DFT results

Formula; Symmetry; Theory; Lattice thermal conductivity along a at 300 K by the Boltzmann equation in r2SCAN [W/(m K)]; Lattice thermal conductivity along b at 300 K by the Boltzmann equation in r2SCAN [W/(m K)]; Lattice thermal conductivity along c at 300 K by the Boltzmann equation in r2SCAN [W/(m K)]; Free path beyond which half of the heat is carried at 300 K by the Boltzmann equation in r2SCAN [nm]; Mean lattice thermal conductivity with one isotope of each element at 300 K by the Boltzmann equation in r2SCAN [W/(m K)]; Share of the heat-carrying phonons' scattering that is by four-phonon collisions at 300 K by the Boltzmann equation in r2SCAN [%]
dicalcium aluminate; Ima2, no. 46; r2SCAN; 4.70; 5.43; 6.24; 33.1; 5.47; 10.2
DySCl; P2_1/c, no. 14; r2SCAN+rVV10; 2.15; 3.18; 3.22; 18.9; 2.92; 10.0
scandium dioxide; C2/m, no. 12; r2SCAN; 26.32; 24.51; 22.38; 27.0; 24.42; 3.8
Al2Si4O12; P-1, no. 2; r2SCAN+rVV10; 26.86; 27.53; 3.12; 38.6; 19.81; 8.2